Computed values

Formula	Space group	System	Theory	Remark	Result
monoclinic Ga2O3	-	molybdenum on the gallium site, on the Ga site with 6 O neighbours at a mean 2.00 Å, net spin 2 μB at charge +1 and 3 μB at charge 0	HSE	the host also self-traps holes; such barriers missed their lab check, and real ones can be far lower	hole capture barrier from Marcus theory (initial charge state 0) 1.17 eV
α-quartz SiO2	-	defect pair of zirconium on the silicon site and an oxygen interstitial, net spin 2 μB at charge +2 and 1 μB at charge +1	HSE	it has rearranged away from the named sites; one vibration describes it poorly; from an extrapolated curve; such barriers missed their lab check, and real ones can be far lower	hole capture barrier from Marcus theory (initial charge state +1) 0.17 eV
rutile (TiO2)	-	iridium on the titanium site, net spin 3 μB at charge +2 and 2 μB at charge +1	DD-r²SCAN	depends on the cell's size; such barriers missed their lab check, and real ones can be far lower	Eb (Marcus), electron capture, q = +2 0.73 eV
diamond cubic Si	Fd-3m	Sn on Si's site next to Te on Si's site, net spin 0 μB at charge +2 and 1 μB at charge +1	HISS	such barriers missed their lab check, and real ones can be far lower	Eb (Marcus), electron capture, q = +2 0.89 eV
4H-SiC	P63mc	Mg on Si's site next to a vacancy of Si, on the quasi-cubic site of Si and the quasi-cubic site of Si, net spin 1 μB at charge -1 and 2 μB at charge -2, in a metastable form at charge -2	DD-r²SCAN	the same atoms are lower as another defect; may be a broken-symmetry spin state; the spin is unsure; the pair isn't bound at some charges; one vibration describes it poorly; such barriers missed their lab check, and real ones can be far lower	Eb (Marcus), electron capture, q = -1 0.70 eV; hole capture barrier from Marcus theory (initial charge state -2) 0.40 eV
monoclinic HfO2	-	defect pair of titanium on the hafnium site and nitrogen in an interstitial position, net spin 0 μB at charge -1 and 1 μB at charge -2, in a metastable form at charge -1	r²SCAN	one charge is never the lowest (negative U); the host also self-traps holes; such barriers missed their lab check, and real ones can be far lower	hole capture barrier from Marcus theory (initial charge state -2) 2.20 eV
c-In2O3	-	yttrium on the indium site, on the In site with 6 O neighbours at a mean 2.19 Å, net spin 1 μB at charge +1 and 0 μB at charge 0	HISS	from an extrapolated curve; such barriers missed their lab check, and real ones can be far lower	Eb (Marcus), electron capture, q = +1 0.58 eV
zinc-blende GaP	F-43m	Ta on Ga's site, net spin 1 μB at charge +1 and 2 μB at charge 0	HSE	such barriers missed their lab check, and real ones can be far lower	hole capture barrier from Marcus theory (initial charge state 0) 1.11 eV